Simulation summary

ωB97M-V/SMD//B3LYP-D4 predicts that Ge–Si bond oxidation in Ge(SiH3)(OH)2-SiH3 (SiGe cluster model) by aqueous H2O2 (6 additional explicit water molecules, 1 M etchant, stepwise oxidation) (remark: this method missed its lab check) has an electronic energy of the fourth transition state relative to the separated reactants (Ge-O forms, O-O breaks and 2 H transfers) of 17.8 kJ/mol.